DFT results

Calculations on a neutral Zn vacancy defect in trigonal lanthanum gold zinc arsenide (LaAuZnAs2) (space group P3m1, trigonal) (simulation box of 45 atoms) with vdW-DF-C09 yield a D(E) averaged from about 0.4 eV below to about 0.4 eV above E_F of 0.190 states/eV per atom. Calculations on the cubic Ca-Y-Ag-Al compound CaYAgAl (110) surface (space group F-43m, cubic) (5.1-Å-thick slab) with r2SCAN yield a D(E) averaged from about 0.2 eV below to about 0.2 eV above E_F of 0.828 states/eV per atom. Calculations on the (010) facet of orthorhombic zirconium tantalum carbide (ZrTa5C6) (space group Cmmm, orthorhombic) (13.4-Å-thick slab) with mTASK yield a WF of 2.74 eV. With PET-MAD-S 1.6 (machine-learned potential), we obtain for tetragonal W-Rh-Zn compound W2Rh3Zn (space group P4/mmm, tetragonal) a stiffness matrix element C44 of 135.6 GPa, a ν_H of 0.303, a speed of sound (longitudinal, polycrystalline) of 5.035 km s⁻¹, an isotropic aggregate V_S of 2.674 km s⁻¹ and a θ_D^el of 367.4 K. With HISS, we obtain for the (010) surface of Cd3HgSeTe3 (space group Cm) (6.8 Å film) an electron affinity χ of 3.76 eV. Calculations on hexagonal La-Rh-In compound La3Rh2In3 (space group P-62m, hexagonal) with PBEsol (remark: without LO-TO splitting) yield an ω_max(Γ) of 150 1/cm. With WC, we obtain for B8 AlP a D(E) averaged from about 0.4 eV below to about 0.4 eV above E_F of 0.187 states/eV per atom. Calculations on a neutral Ir vacancy defect (4-fold site) in orthorhombic chromium iridium boride (Cr2Ir3B5) (space group Imm2, orthorhombic) (relative to the pure elements, supercell of 50 atoms) with HSE06 (remark: doubtful: it includes the strain energy of another functional's geometry) yield an E_f of 3.93 eV. With HSE06, we obtain for the (100) surface of Ca3Mg2Al7 (space group C2/m) (4.6 Å film) a WF of 3.44 eV. With PBEsol, we obtain for a Nb dopant on a Sn site in tetragonal Co-Sn compound CoSn2 (space group I4/mcm, tetragonal) (doped with 25% niobium) a D(E) averaged from about 0.4 eV below to about 0.4 eV above E_F of 0.707 states/eV per atom. With HSE06, we obtain for an Y dopant on a Mg site in wurtzite MgTe (1 of 24 replaced) a M_tot per cell of 1 μB. Calculations on Pb substituting for Bi in Pd2BiO4 (space group P-1) (1 in 4) with r2SCAN yield a ΔE_sub of 0.06 eV. Calculations on RbCrSe2 (space group R3m) with r2SCANh yield a net magnetization of 0.75 μ_B/atom. Calculations on a Bi dopant on an In site in cubic cobalt indium selenide (Co4InSe8) (space group F-43m, cubic) (1 of 4 replaced) with r2SCAN+SOC yield a D(E) averaged from about 0.4 eV below to about 0.4 eV above E_F of 0.482 states/eV per atom. With LDA, we obtain for monoclinic cesium telluride (CsTe4) (space group P2_1/c, monoclinic) a calculated maximum bandgap in the neighbourhood of the Fermi energy of 0.370 eV and a calculated energy gap between occupied and unoccupied states of 0.370 eV. With HSE06, we obtain for the (100) surface of WRh3 (space group I4/mmm) (5.7 Å film) a calculated VBM–CBM gap of 0.00 eV. With vdW-DF3-opt2, we obtain for chalcopyrite CuGaSe2 (space group I-42d, tetragonal) a calculated energy gap between occupied and unoccupied states of 0.026 eV. With HSE06+D3(BJ), we obtain for a two-dimensional structure of monoclinic Zr2SeTe3 (space group Pm, monoclinic) (1L) (remark: doubtful: it includes the strain energy of another functional's geometry) a formation enthalpy of -0.96 eV atom⁻¹. Calculations on a neutral Si vacancy defect (site 2 of 2) in tetragonal barium strontium magnesium silicide (BaSrMg2Si2) (space group P4mm, tetragonal) (simulation box of 24 atoms) with AM05 yield a D(E) averaged from about 0.4 eV below to about 0.4 eV above E_F of 0.417 states/eV per atom. With PBEsol, we obtain for the (0001) surface of YZr3 (space group P63/mmc) (10.4 Å film) a D(E) averaged from about 0.2 eV below to about 0.2 eV above E_F of 1.243 states/eV per atom. With HSE06, we obtain for the (001) facet of tetragonal zirconium titanium germanide (ZrTiGe) (space group I4/mmm, tetragonal) (22.3-Å-thick slab) a calculated VBM–CBM gap of 0.00 eV. Calculations on the (110) facet of monoclinic indium tantalum oxide (InTaO3) (space group C2/m, monoclinic) (12.5-Å-thick slab) with PBEsol yield an average nearest-neighbor distance of 1.984 angstrom, a z_max − z_min of the slab's atomic positions of 11.54 angstrom and a shortest interatomic distance d_min of 1.792 angstrom. Calculations on the (100) surface of CdHg4S2Se3 (space group I-4m2) (8.5 Å film) with r2SCAN yield an ionization energy of 5.62 eV. Calculations on a neutral O vacancy defect (next to 2 Bi and 1 In) in monoclinic indium bismuth oxide (InBiO4) (space group P2/c, monoclinic) (simulation box of 24 atoms) with B3LYP yield a calculated maximum bandgap in the neighbourhood of the Fermi energy of 1.882 eV and a calculated energy gap between occupied and unoccupied states of 1.882 eV.